Simulation summary

Compound & Symmetry & Case & Method & Mean electron mass [m_e] \\
\hline
Pb2OF2 & C2/m & on the lattice of Sn2OF2 & rev-vdW-DF2 & 0.60 \\
Hf₃TiO₈ & I-42m & - & LAK & 3.11 \\